First-principles data

AgCu₂Sb in No. 216 (at 6 GPa) was studied in DFT-LDA, where its density of electronic states g(E) within roughly 0.2 eV on either side of the Fermi level equals 0.317 states/eV per atom and its average Fermi velocity equals 6.236 10⁵ m/s.
Within DFT (PBEsol), PtNiSi in F-43m (at 2.5 GPa) is found to have a lattice constant a of 5.523 angstrom, a mass per unit volume of 11.12 g/cm³, a ⟨d_NN⟩ of 2.391 angstrom, a distance from silicon to the closest atom in its first coordination shell of 2.391 angstrom, a maximum distance from Si to its first-shell neighbors of 2.391 angstrom and a relative volume change of -1.236 %.
Within revPBE, WGeSi in No. 107 (+1.5% biaxial strain in the (001) plane) is found to have a volume of 15.0 Å3/atom.
Within DFT (PBEsol), ZrNb₆N₇ in No. 166 is found to have a volume of 10.7 Å3/atom.
Within DFT (PBEsol), TiCd in P4/nmm is found to have a density of electronic states g(E) within roughly 0.2 eV on either side of the Fermi level of 0.577 states/eV per atom and an average Fermi velocity of 3.727 10⁵ m/s.
In₃GaSe₄ in No. 156 was studied in PET-OMat-S+D3(BJ) (machine-learned potential), where its lowest zone-centre optic mode frequency (negative when imaginary) equals 19.21 1/cm.
Within r2SCAN meta-GGA, FePt₂Ni in No. 123 is found to have a density of electronic states g(E) within roughly 0.2 eV on either side of the Fermi level of 0.591 states/eV per atom, a degree of spin polarisation around E_F of -51.69 % and a maximum atom-resolved spin moment of 3.462 μB.
Within DFT (PBEsol), InGaO3 in R3c (-3% biaxial strain in the (0001) plane) (remark: without LO-TO splitting) is found to have a top zone-centre optical mode of 671 1/cm.